Q: What does r2SCAN + transition-state theory give for H at an interstitial site in amorphous InGaZnO4 formed by cooling at 3 K/ps (mean over sites) (remark: a learned potential made the glass; not checked against measurements; leaves out hops that are too fast for the theory, which lowers the mean)?
A: The log10 k_hop(400 °C) in s⁻¹, minimum-E_a H⁺ transfer to a neighbouring O, defect charge +1 is 8.4.

Task: estimate the HSE06 + transition-state theory with r2SCAN prefactors result for a-Ga2O3 containing one V_O (mean over sites) (remark: a learned potential made the glass; not checked against measurements).
Answer: log10 of the vacancy hop rate (s⁻¹), lowest-barrier hop, charge state +2, 100 °C 4.6 and log10 of the vacancy hop rate (s⁻¹), lowest-barrier hop, charge state +2, 250 °C 6.9

Q: What does HISS + transition-state theory with r2SCAN prefactors give for V_O in amorphous Ga-Zn-O (Ga:Zn = 1:1 at. ratio) (mean over sites) (remark: a learned potential made the glass; not checked against measurements; leaves out hops that are too fast for the theory, which lowers the mean)?
A: The log10 of the vacancy hop rate (s⁻¹), lowest-barrier hop, charge state +2, 250 °C is 4.5 and the log10 of the vacancy hop rate (s⁻¹), lowest-barrier hop, charge state +2, 400 °C is 6.3.

Q: What does HISS + transition-state theory with r2SCAN prefactors give for H_i defect in amorphous In-Ta oxide, cation ratio In:Ta = 5:1 (mean over sites) (remark: a learned potential made the glass; not checked against measurements; in r2SCAN it would probably ionise first at most sites)?
A: The order of magnitude (log10) of the per-second rate of the lowest-barrier H hop among the metals at 100 °C, charge state -1 is -1.2, the order of magnitude (log10) of the per-second rate of the lowest-barrier H hop among the metals at 250 °C, charge state -1 is 2.9 and the order of magnitude (log10) of the per-second rate of the lowest-barrier H hop among the metals at 400 °C, charge state -1 is 5.3.

Task: estimate the r2SCAN + transition-state theory result for Cl_i defect in amorphous Ga-Zn oxide, cation ratio Ga:Zn = 1:2 (mean over sites) (remark: a learned potential made the glass; not checked against measurements; a lower hop is often missed; one hop doesn't show how mobile it is).
Answer: log₁₀ of the minimum-barrier Cl site-to-site hop rate (per s), charge -1, at 100 °C 1.1, log₁₀ of the minimum-barrier Cl site-to-site hop rate (per s), charge -1, at 250 °C 4.4 and log₁₀ of the minimum-barrier Cl site-to-site hop rate (per s), charge -1, at 400 °C 6.3

Task: estimate the HSE06 + transition-state theory with r2SCAN prefactors result for interstitial O in amorphous In-Ga oxide (In:Ga = 1:1) (mean over sites) (remark: a learned potential made the glass; not checked against measurements; it may sooner change its charge at some sites; a lower hop is often missed).
Answer: log10 Γ for the lowest-barrier hop of the extra oxide ion, Γ in s⁻¹, q = -2, 100 °C 1.6, log10 Γ for the lowest-barrier hop of the extra oxide ion, Γ in s⁻¹, q = -2, 250 °C 5.0 and log10 Γ for the lowest-barrier hop of the extra oxide ion, Γ in s⁻¹, q = -2, 400 °C 6.8

Q: What does HSE06 + transition-state theory with r2SCAN prefactors give for H_i defect in amorphous In-Y oxide, cation ratio In:Y = 5:1 (mean over sites) (remark: a learned potential made the glass; not checked against measurements; in r2SCAN it would probably ionise first at some sites)?
A: The order of magnitude (log10) of the per-second rate of the lowest-barrier H hop among the metals at 100 °C, charge state -1 is 2.1, the order of magnitude (log10) of the per-second rate of the lowest-barrier H hop among the metals at 250 °C, charge state -1 is 5.2 and the order of magnitude (log10) of the per-second rate of the lowest-barrier H hop among the metals at 400 °C, charge state -1 is 6.9.

Task: estimate the DD-PBE0 + transition-state theory with r2SCAN prefactors result for V_O in amorphous In-Ge-O (In:Ge = 5:1 at. ratio) (mean over sites) (remark: a learned potential made the glass; not checked against measurements; leaves out hops that are too fast for the theory, which lowers the mean).
Answer: log10 of the vacancy hop rate (s⁻¹), lowest-barrier hop, charge state +2, 100 °C 3.9, log10 of the vacancy hop rate (s⁻¹), lowest-barrier hop, charge state +2, 250 °C 6.5 and log10 of the vacancy hop rate (s⁻¹), lowest-barrier hop, charge state +2, 400 °C 7.9